Simulation summary

tetragonal Ca4AgSn3 [P4/mmm] by r²SCAN -> cell volume per atom 27.4 A^3/atom
tetragonal MgZr6In [P4/mmm] by r²SCAN -> cell volume per atom 22.4 A^3/atom
monoclinic Rb2Na2PaSe4 [C2/m] by r²SCAN+rVV10 -> cell volume per atom 30.4 A^3/atom
cubic YMgHg2 [Fm-3m] by r²SCAN -> cell volume per atom 22.6 A^3/atom
LaNi3B [Imma] by r²SCAN -> cell volume per atom 14.3 A^3/atom
Ag2Sn [I4/mmm] by r²SCAN -> cell volume per atom 19.9 A^3/atom
orthorhombic BaOsO5 [Imm2] by r²SCAN -> cell volume per atom 18.4 A^3/atom
HfPt2Au [P4/mmm] by r²SCAN -> cell volume per atom 17.1 A^3/atom
orthorhombic CrCoAlB2 [Amm2] by r²SCAN -> cell volume per atom 9.3 A^3/atom
orthorhombic Ra4TeSe3 [Pmmm] by r²SCAN+rVV10 -> cell volume per atom 41.3 A^3/atom
hydrodresserite (BaAl2(CO3)2(OH)4·3H2O) by r²SCAN+rVV10 -> cell volume per atom 8.8 A^3/atom
Cd2O(OH)2 [P-3m1] by r²SCAN+rVV10 -> cell volume per atom 10.9 A^3/atom
CaCu3S3 [R-3] by r²SCAN -> cell volume per atom 17.9 A^3/atom
monoclinic YCuSi3 [P2/m] by r²SCAN -> cell volume per atom 17.0 A^3/atom
rhombohedral Ir3In2S2 [R-3m] by r²SCAN -> cell volume per atom 18.0 A^3/atom
monoclinic La3Ag2Al4 [C2/m] by r²SCAN -> cell volume per atom 24.5 A^3/atom
ScInO3 [P63/mmc] by r²SCAN -> cell volume per atom 12.8 A^3/atom
monoclinic Y6Ge2PS3 [C2/m] by r²SCAN -> cell volume per atom 23.1 A^3/atom
cubic NbWMo2 [Fm-3m] by r²SCAN -> cell volume per atom 16.2 A^3/atom
TiCrGe [I4/mmm] by r²SCAN -> cell volume per atom 15.2 A^3/atom
triclinic Nd(NH2SO3)3·2H2O [P-1] by r²SCAN+rVV10 -> cell volume per atom 10.0 A^3/atom
tetragonal Rb2TcBr5Cl [I4mm] by r²SCAN+rVV10 -> cell volume per atom 30.6 A^3/atom
triclinic C14H26Cu2N4O10 [P-1] by r²SCAN+rVV10 -> cell volume per atom 8.8 A^3/atom
triclinic C13H9Cl2NO3S [P-1] by r²SCAN+rVV10 -> cell volume per atom 11.2 A^3/atom